Computed values

FeNi [R-3m] was studied in LDA, where its E_f equals 0.02 eV/atom.
InAl3O6 [R-3] was studied in GGA-PBE (remark: doubtful: it includes the strain energy of another functional's geometry), where its E_f equals -2.52 eV/atom.